| compound | space group | case | functional | E_strain [meV atom⁻¹] | mean biaxial stress (tension positive) [GPa] |
|---|---|---|---|---|---|
| Ba2LaTaO6 | C2/m | biaxially strained by -3% in the (001) plane | vdW-DF2 | 18.03 | -5.652 |